Computed values

formula	case	theory	remark	result
commensurately grown Si0.5Ge0.5 on the (001) surface of silicon	Si vacancy (charge -1; spin moment 1 μB; 4.9 Å into the Si0.5Ge0.5 from the interface; nearest its centre are Si at 1.9 Å, Si at 1.9 Å and Ge at 2.0 Å) in a stack	PBEsol on HSE06 geometries	atoms' shifts narrowly missed their lab check; one small model of the interface	defect-induced initial-state ΔEB(Si 2p) for one atom at a distance of 4.4 Å from the defect center -0.17 eV
SiO2/Si0.75Ge0.25(110) stack with the Si0.75Ge0.25 coherently strained to silicon	Si dangling bond (backed by three Si, a centre of the Pb family) (charge -1; 0.5 Å into the Si0.75Ge0.25 from the interface; nearest its centre are Si at 0.0 Å, Si at 2.3 Å and Si at 2.3 Å) in a stack	PBEsol on HSE06 geometries	atoms' shifts narrowly missed their lab check; one small model of the interface	defect-induced initial-state ΔEB(Si 2p) for one atom at a distance of 0.0 Å from the defect center -0.96 eV; defect-induced ΔEB(Si 2p) (initial state, averaged over 3 atoms 2.3 Å from the defect center) -0.48 eV; defect-induced initial-state ΔEB(O 1s) for one atom at a distance of 3.2 Å from the defect center -0.42 eV; defect-induced initial-state ΔEB(O 1s) for one atom at a distance of 3.3 Å from the defect center -0.45 eV; defect-induced initial-state O 1s binding-energy shift for one atom 3.4 Å from the defect center (lower-valued of 2 site types at that distance) -0.44 eV; initial-state ΔBE(O 1s) due to the defect (avg. of 2 atoms, higher ΔBE of 2 site types 3.4 Å from defect center) -0.34 eV
HfO2 on Si(001)	Si dangling bond (backed by three Si) with added O (charge -1; 0.1 Å into the amorphous HfO2 from the interface; nearest its centre are O at 0.8 Å, Si at 0.8 Å and Si at 2.5 Å) in a stack	PBEsol on HSE06 geometries	atoms' shifts narrowly missed their lab check; one small model of the interface	defect-induced initial-state ΔEB(Si 2p) for one atom at a distance of 4.1 Å from the defect center -0.13 eV; defect-induced initial-state Si 2p binding-energy shift for one atom 4.3 Å from the defect center (lower-valued of 2 site types at that distance) -0.17 eV; initial-state Si 2p BE shift due to the defect for the atom with the higher of 2 distinct values 4.3 Å from its center -0.06 eV; defect-induced initial-state ΔEB(Si 2p) for one atom at a distance of 4.5 Å from the defect center -0.05 eV; defect-induced initial-state ΔEB(O 1s) for one atom at a distance of 4.6 Å from the defect center -0.33 eV; defect-induced initial-state ΔEB(O 1s) for one atom at a distance of 4.7 Å from the defect center -0.28 eV
HfO2/SiO2 on Si0.75Ge0.25(001) strained to Si	O vacancy with added 2 F (charge 0; 0.2 Å into the Si0.75Ge0.25 from the Si0.75Ge0.25/SiO2 interface at the channel's upper face; nearest its centre are Si at 1.0 Å, F at 1.4 Å and O at 1.7 Å) in a stack	PBEsol on HSE06 geometries	atoms' shifts narrowly missed their lab check; one small model of the interface; the alloy is an ordered stand-in	defect-induced initial-state ΔEB(Si 2p) for one atom at a distance of 4.4 Å from the defect center -0.05 eV; defect-induced initial-state ΔEB(O 1s) for one atom at a distance of 4.7 Å from the defect center -0.32 eV; defect-induced initial-state ΔEB(Si 2p) for one atom at a distance of 4.7 Å from the defect center 0.09 eV; defect-induced initial-state ΔEB(Si 2p) for one atom at a distance of 5.0 Å from the defect center -0.02 eV; defect-induced initial-state ΔEB(Si 2p) for one atom at a distance of 5.1 Å from the defect center -0.10 eV; defect-induced initial-state ΔEB(Si 2p) for one atom at a distance of 5.2 Å from the defect center -0.06 eV
Si3N4 on polar-face Al0.25Ga0.75N	N dangling bond (backed by two Si and one Ga) (charge 0; spin moment 1 μB; 1.1 Å into the amorphous Si3N4 from the interface at the metal face (0001) of Al0.25Ga0.75N; nearest its centre are N at 0.0 Å, Si at 1.8 Å and Si at 1.8 Å) in a stack	PBEsol on HSE06 geometries	atoms' shifts narrowly missed their lab check; one small model of the interface	defect-induced initial-state ΔEB(Si 2p) for one atom at a distance of 3.2 Å from the defect center 0.09 eV
(001)Si/SiO2 structure (model no. 3)	Si dangling bond (backed by three Si, a centre of the Pb family) with added SH (charge 0; 0.3 Å into the amorphous SiO2 from the interface; nearest its centre are S at 0.8 Å, H at 1.2 Å and Si at 1.5 Å) in a stack	PBEsol on HSE06 geometries	atoms' shifts narrowly missed their lab check; one small model of the interface	defect-induced initial-state ΔEB(Si 2p) for one atom at a distance of 1.5 Å from the defect center 0.38 eV; defect-induced initial-state ΔEB(Si 2p) for one atom at a distance of 2.7 Å from the defect center -0.08 eV; defect-induced initial-state ΔEB(Si 2p) for one atom at a distance of 3.1 Å from the defect center -0.04 eV; defect-induced initial-state ΔEB(O 1s) for one atom at a distance of 3.1 Å from the defect center -0.02 eV; defect-induced ΔEB(O 1s) (initial state, averaged over 2 atoms 3.3 Å from the defect center) 0.03 eV; defect-induced initial-state ΔEB(Si 2p) for one atom at a distance of 3.5 Å from the defect center 0.06 eV
(001)Si/Si4O5N2 structure	Si dangling bond (backed by two N and one O) with added OH (charge 0; 4.2 Å into the amorphous Si4O5N2 from the interface; nearest its centre are O at 0.5 Å, H at 1.0 Å and Si at 1.3 Å) in a stack	PBEsol on HSE06 geometries	atoms' shifts narrowly missed their lab check; one small model of the interface	defect-induced initial-state ΔEB(Si 2p) for one atom at a distance of 3.5 Å from the defect center -0.03 eV; defect-induced initial-state ΔEB(O 1s) for one atom at a distance of 3.6 Å from the defect center 0.02 eV; defect-induced initial-state ΔEB(N 1s) for one atom at a distance of 3.6 Å from the defect center 0.01 eV; defect-induced initial-state ΔEB(O 1s) for one atom at a distance of 3.7 Å from the defect center 0.09 eV; defect-induced initial-state ΔEB(Si 2p) for one atom at a distance of 3.7 Å from the defect center -0.01 eV; defect-induced initial-state ΔEB(Si 2p) for one atom at a distance of 3.9 Å from the defect center 0.03 eV
(001)Si/Al2O3 structure	Si dangling bond (backed by three Si) with P in place of the Si (charge 0; 0.7 Å into the Si from the interface; nearest its centre are P at 0.0 Å, Si at 2.3 Å and Si at 2.3 Å) in a stack	PBEsol on HSE06 geometries	atoms' shifts narrowly missed their lab check; one small model of the interface	defect-induced Si 2p BE shift without final-state effects (one atom 2.3 Å from the defect center, 3rd highest signed value of the 3 site types there) 0.22 eV; initial-state ΔBE(Si 2p) due to the defect (single atom, 2nd highest ΔBE of 3 site types 2.3 Å from defect center) 0.40 eV; defect-induced Si 2p XPS binding energy shift in the initial-state approximation for the one atom of the highest-valued of 3 types located 2.3 Å from the center of the defect 0.50 eV; defect-induced initial-state ΔEB(Al 2p) for one atom at a distance of 2.8 Å from the defect center -0.03 eV; defect-induced initial-state ΔEB(O 1s) for one atom at a distance of 2.9 Å from the defect center -0.11 eV; defect-induced initial-state ΔEB(O 1s) for one atom at a distance of 3.2 Å from the defect center -0.17 eV
SiO2 on 4H-SiC(11-20)	O vacancy (charge +2; 1.7 Å into the amorphous SiO2 from the interface; nearest its centre are H at 0.9 Å, Si at 1.7 Å and O at 2.3 Å) in a stack	PBEsol on HSE06 geometries	atoms' shifts narrowly missed their lab check; one small model of the interface; a bond of the stack has broken	defect-induced initial-state ΔEB(Si 2p) for one atom at a distance of 1.7 Å from the defect center 0.55 eV; defect-induced initial-state ΔEB(O 1s) for one atom at a distance of 2.3 Å from the defect center 1.22 eV; defect-induced initial-state ΔEB(Si 2p) for one atom at a distance of 2.5 Å from the defect center 1.90 eV; defect-induced initial-state ΔEB(C 1s) for one atom at a distance of 2.6 Å from the defect center 1.61 eV; defect-induced initial-state ΔEB(O 1s) for one atom at a distance of 2.6 Å from the defect center 1.37 eV; defect-induced initial-state ΔEB(O 1s) for one atom at a distance of 2.7 Å from the defect center 1.36 eV
layer of (100)-oriented o-Hf0.5Zr0.5O2 with an amorphous SiO2 underlayer	O vacancy with added H (charge +3; 1.4 Å into the amorphous SiO2 from the interface; nearest its centre are H at 0.0 Å, O at 1.0 Å and O at 1.8 Å) in a stack	PBEsol on HSE06 geometries	atoms' shifts narrowly missed their lab check; one small model of the interface; the alloy is an ordered stand-in; includes a wider rearrangement of the stack; atoms move off their sites; the passivant doesn't stay bonded at the defect	defect-induced initial-state ΔEB(Si 2p) for one atom at a distance of 2.7 Å from the defect center 1.04 eV; defect-induced initial-state ΔEB(Hf 4f) for one atom at a distance of 2.8 Å from the defect center 1.31 eV; defect-induced initial-state ΔEB(Si 2p) for one atom at a distance of 2.9 Å from the defect center 0.62 eV; defect-induced initial-state ΔEB(O 1s) for one atom at a distance of 3.0 Å from the defect center 1.67 eV; defect-induced initial-state O 1s binding-energy shift for one atom 3.2 Å from the defect center (lower-valued of 2 site types at that distance) 0.66 eV; initial-state O 1s BE shift due to the defect for the atom with the higher of 2 distinct values 3.2 Å from its center 0.99 eV
SiO2/GaN(1-100) stack	O vacancy (charge 0; 4.3 Å into the amorphous SiO2 from the interface; nearest its centre are Si at 1.2 Å, Si at 1.3 Å and O at 2.2 Å) in a stack	PBEsol on HSE06 geometries	atoms' shifts narrowly missed their lab check; one small model of the interface	defect-induced initial-state ΔEB(Si 2p) for one atom at a distance of 1.2 Å from the defect center -0.22 eV; defect-induced initial-state ΔEB(Si 2p) for one atom at a distance of 1.3 Å from the defect center -0.26 eV; defect-induced ΔEB(O 1s) (initial state, averaged over 2 atoms 2.2 Å from the defect center) -0.01 eV; defect-induced O 1s BE shift without final-state effects (mean of 2 atoms 2.4 Å from the defect center, lower signed value of the 2 site types there) -0.04 eV; initial-state O 1s BE shift due to the defect for the atom with the higher of 2 distinct values 2.4 Å from its center 0.04 eV; defect-induced initial-state ΔEB(O 1s) for one atom at a distance of 2.6 Å from the defect center -0.11 eV